Calculated properties

We ran ωB97M-V//ωB97X-D3(BJ) on gaseous RhCl3 (name: rhodium trichloride) (remark: a ground state's spin is unsure) and found that its Rh 4d AO contribution to the ionized MO (vertical ionization) is 54 %, its Cl 3p AO contribution to the ionized MO (vertical ionization) is 45 % and its hole-orbital RMS radius (vertical ionisation) is 1.7 Å.
When a Zn atom (bonded to 4 O; 3.88 Å from the defect) (the higher in coupling of 2 such) at an O vacancy holding one H (charge -1; as H on metal; the missing O was bonded to 1 In and 3 Ga; nearest metals Ga at 2.0 Å, Ga at 2.2 Å, Ga at 2.5 Å, In at 2.5 Å and In at 2.9 Å) in am-InGaZnO4 is calculated with r2SCAN meta-GGA (remark: such values missed their lab check; a learned potential made the glass; metals trap two of the electrons, and in HSE06 such forms are almost never as stable as charge +1), the ⁶⁷Zn quadrupole coupling constant (C_Q) is 48.7 MHz and the quadrupole asymmetry parameter η is 0.15.
We ran r2SCAN+rVV10 on the reaction Co(acac)* + Cl* + Hacac(g) → Co(acac)2* + HCl(g) at a top Co atom (originally bonded to 5 Cl) on CoCl2(10-14) (1.49 nm² cell) (remark: not checked against measurements) and found that its ligand uptake energy (negative = exothermic) is 0.17 eV.
We ran HISS on Ru on Hf's site in monoclinic HfO2 (space group P21/c) (net spin 0 μB at charge -2 and 1 μB at charge -3) (remark: a lower electronic state was found; one charge is never the lowest (negative U); the carrier changes its orbital on the way; one vibration describes it poorly; such barriers missed their lab check, and real ones can be far lower) and found that its classical barrier for electron capture at charge state -2 (configuration-coordinate diagram) is 1.06 eV.
When a defect pair of a substitutional Zn atom and a substitutional Ge atom in c-silicon (charge -2, atom: Si with 1 Zn at 2.33 Å and 3 Si at 2.34 Å, 2.3 Å from the defect) is calculated with r2SCAN ΔSCF (remark: such values missed their lab check; one k-point can split like atoms by about 0.3 eV; the frozen core may make Si's shifts 10 to 20% too large), the Si 2p core-level shift relative to the perfect crystal is -1.29 eV, the Si 2p BE shift due to initial-state effects, relative to the perfect lattice is -1.28 eV and the screening contribution to the Si 2p binding-energy shift with respect to the pristine crystal is -0.01 eV.
We ran r2SCAN+rVV10 on the reaction H2S(g) → SH* + H* (dissociative adsorption) at two atoms of one trimer (bare As and bare As) on bare InAs(111)B surface in its (2×2) phase (surface supercell of 1.92 nm²) and found that its TS distance between the S and As atoms that become bonded is 2.60 Å, its TS distance between the H and As atoms that become bonded is 1.57 Å, its R(S-H) in the transition-state geometry, bond broken is 2.15 Å and its lower bound on ν‡ (imaginary mode, absolute value) is 506 cm^-1.
We ran r2SCAN meta-GGA on oxygen vacancy (V_O) in the vicinity of the SiO2/GaN(1-100) interface (d = 2.2 Å from interface 2 into a-SiO2, local coordination 2 × Si) (remark: one site in one model; a metastable level in HSE06; the same calculation in HSE06 missed its lab check) and found that its energy of the +2/+1 transition level relative to the valence-band edge of GaN is 0.33 eV and its energy of the +1/0 transition level relative to the valence-band edge of GaN is 0.48 eV.
When the gas-phase dissociation GeCl3(NCO) → GeCl2(NCO) + Cl is calculated with r2SCAN-D4//ωB97X-D3(BJ) (remark: not checked against measurements), the ΔE_diss(0 K) is 3.75 eV.
When In-site Ni in bixbyite indium(III) oxide (defect charge +1, at the In position coordinated by 6 oxygen atoms at 2.18 Å) is calculated with r2SCAN meta-GGA (remark: such values missed their lab check), the initial-state contribution to the O 1s XPS binding-energy shift from the pristine crystal, averaged over 6 atoms 1.9 Å from the defect centre is 0.81 eV and the initial-state contribution to the O 1s XPS binding-energy shift from the pristine crystal, averaged over 2 atoms 4.1 Å from the defect centre is 0.42 eV.
We ran r2SCAN on r2SCAN+rVV10 geometries on a Cl atom (in Cl3MoO; bonded to Mo, and to Al of the surface; Cl-Mo 2.52 Å, Cl-surface Al 2.44 Å) of reacted MoOCl4 (split into Cl3MoO (on Al and Ni) and Cl (on Al and Ni)) on bare NiAl(110) (coverage 1.08 per nm²) (remark: other products may be lower) and found that its Cl Bader charge (ground state) is -0.73 e, its q_Bader(Cl) with the core hole (hole charge included) is -0.09 e and its number of electrons gained by the adsorbate on core-hole formation from Bader analysis, which overestimates the charge transfer is 0.61.
When β-phase Si3N4(0001) with 6.0 NH2 and 6.0 NH per square nanometre and HBr adsorbed on it (coverage 0.67 per nm², reacted: split into Br (unbound) and H (on N), 1 Br-H bond opened) is calculated with RPBE-D3//r2SCAN+rVV10 (remark: not checked against measurements; other products may be lower), the reaction energy for chemisorption from the gas, with reaction at the surface (negative = exothermic) is -1.16 eV.
When a slab of Pca2_1 HfO2(001) in contact on both sides with the Si face of short-circuited WSi2(001) electrodes (8 cation planes thick, tetragonal WSi2 strained to fit the film, abrupt single-domain model, polarization counted from cubic fluorite) is calculated with PBEsol with a finer k-mesh on r2SCAN+rVV10 geometries (remark: the same calculation in HSE06 missed its lab check), the electron Schottky barrier height with polarization pointing away from the interface is 1.62 eV, the electron barrier height for polarization directed toward the interface is 2.24 eV, the p-type Schottky barrier with polarisation pointing away from the interface is 2.82 eV and the hole Schottky barrier height with polarization pointing toward the interface is 2.20 eV.
When an S atom (bonded to 2 O, and to 2 Rh of the surface) of intact adsorbed SO2 on bare Rh(111) (coverage 1.01 per nm²) is calculated with r2SCAN ΔSCF on r2SCAN+rVV10 geometries (remark: not checked against measurements), the XPS chemical shift of S 2p3/2 vs. S bonded to 2 O in SO2(g) (adsorbate-free surface work function added) is -4.62 eV, the sulfur 2p3/2 chemical shift (initial-state part, relative to sulfur bonded to 2 O in SO2 vapour, after adding the work function of the surface without adsorbates) is -0.23 eV and the final-state (FS) term of the S 2p3/2 CLS (ref. S bound to 2 O in SO2 gas, adsorbate-free surface WF added) is -4.39 eV.
When the reaction [C6H6N]* + WF6 → F* + [C6H6N]WF5 at a full inhibitor layer of aniline (bound by aniline + OH* → C6H6N* + H2O; 4.5 per nm²) on amorphous Al2O3 with 7.2 OH/nm² (1.11 nm² supercell, gas pressure 10 Pa) is calculated with transition-state theory on rev-vdW-DF2//r2SCAN+rVV10 (remark: not checked against measurements; from a constrained structure, not a true saddle; one patch of a glass that a learned potential made; the slab has a lower form; the top may be a constrained point on the way into the layer; with estimated vibrations), the Arrhenius activation energy of the reaction from the adsorbed state at 400 °C is 1.90 eV, the log10 of the rate constant from the adsorbed state in s⁻¹ at 400 °C is -3.2 and the log10 γ (γ = reaction probability per collision) at 400 °C is -17.8.
When a Ga atom (bonded to 5 O at 1.89 to 1.96 Å) in a-In–Ga–Zn–O with cation ratio In:Ga:Zn = 2:1:1 (melt-quench model no. 2, without defects) is calculated with LAK on r2SCAN geometries (remark: such values missed their lab check; a learned potential made the glass), the ⁷¹Ga quadrupole coupling constant (C_Q) is 12.7 MHz.
We ran r2SCAN meta-GGA on the (221) boundary between rutile SnO2 grains tilted symmetrically about [1-10] (remark: not checked against measurements; the cut leaves faces that lie above the crystal's plain ones) and found that its work of separation into two free surfaces is 2.18 J/m².